Calculated properties

Task: estimate the ωB97X-D3(BJ) result for the gas-phase oxidative addition Cu(hfac) + NH3 → CuH(hfac)(NH2) (hfac: hexafluoroacetylacetonate).
Answer: Hirshfeld charge of Cu in the first reactant 0.47 e, second reactant's reacting N–H bond length 1.01 angstrom, second-reactant Mayer bond order for the N–H bond that undergoes reaction 1.00 and Hirshfeld atomic charge q(N) in the second reactant -0.33 e